Computed values

Q: What does r2SCAN+U with the gap of HSE06, with independent particles give for Ba₂ErV₃O₁₁ (space group P2₁/c, monoclinic)?
A: The film extinction coefficient at 365 nm is 0.00 and the real part of the film's complex refractive index at 365 nm is 2.11.

Q: What does r2SCAN, with independent particles give for orthorhombic perovskite calcium ruthenium trioxide?
A: The film extinction coefficient at 365 nm is 1.55 and the real part of the film's complex refractive index at 365 nm is 2.35.